Calculated properties

## 4H-SiC (P63mc), O on C's site, 4H polytype, charge 0, on the C site with 4 Si at 1.89 Å
r2SCAN meta-GGA results
remark: such values missed their lab check; the frozen core may make Si's shifts 10 to 20% too large
Si 2p ΔBE (initial state, defective minus perfect crystal, 2-atom average at 1.7 Å from the defect center): 0.50 eV
initial-state Si 2p BE shift vs. pristine bulk (one atom at 2.4 Å from the defect center, lower-valued of 2 distinct environments there): 0.01 eV
initial-state Si 2p core-level binding energy shift relative to the pristine crystal for an atom 2.4 Å from the defect center (higher value of 2 inequivalent site types at that distance): 0.07 eV
Si 2p ΔBE (initial state, defective minus perfect crystal, 2-atom average at 3.0 Å from the defect center): 0.06 eV
ΔEB(Si 2p) w.r.t. perfect bulk (initial-state approx., 1 atom, 3.4 Å from defect center): 0.02 eV
ΔEB(Si 2p) w.r.t. perfect bulk (initial-state approx., 1 atom, 4.4 Å from defect center): 0.11 eV

## diamond cubic Si (Fd-3m), Zn on Si's site next to interstitial Li, charge -1
r2SCAN meta-GGA results
remark: such values missed their lab check; one k-point can split like atoms by about 0.3 eV; the frozen core may make Si's shifts 10 to 20% too large
ΔEB(Si 2p) w.r.t. perfect bulk (initial-state approx., 1 atom, 4.7 Å from defect center): -0.42 eV
Si 2p ΔBE (initial state, defective minus perfect crystal, 2-atom average at 4.8 Å from the defect center): -0.42 eV